| crystal | space group | method | remark | net magnetic moment [μB per atom] |
|---|---|---|---|---|
| hexagonal Cu2SnTaTe5 | #186 | r2SCAN+rVV10 | the magnetic order is undecided | 0.00 |
| tetragonal CrGe2V | #99 | r²SCAN | - | 0.32 |
| monoclinic Fe3La5Ni3O18 | #8 | r2SCAN+U | - | 0.52 |
| tetragonal Co2FeLa4NiSi4 | #111 | r²SCAN | - | 0.09 |
| tetragonal MgMnO4Sc | #78 | r2SCAN+U | the magnetic order is undecided | 0.21 |
| monoclinic B2BeNa2O5 | #4 | r²SCAN | - | 0.00 |
| hexagonal Au6Ti | #176 | r²SCAN | - | 0.00 |
| monoclinic CuO2Ru | #11 | r²SCAN | - | 0.00 |
| TiMo | Pm-3m | r²SCAN | - | 0.00 |
| tetragonal B2CoIr5Mg2 | #127 | r²SCAN | - | 0.00 |
| monoclinic Si5Sr3Tm2 | #11 | r²SCAN | 4f moments left out; the magnetic order is undecided | 0.02 |
| tetragonal Co4Fe3Ge | #123 | r²SCAN | - | 1.97 |
| trigonal NO2YZr | #164 | r²SCAN | - | 0.00 |
| orthorhombic BiSe5Sr2Y | #36 | r²SCAN | - | 0.00 |
| tetragonal NiO4Rh2 | #109 | r2SCAN+U | - | 0.00 |
| hexagonal BaCoInO4 | #173 | r2SCAN+U | - | 0.00 |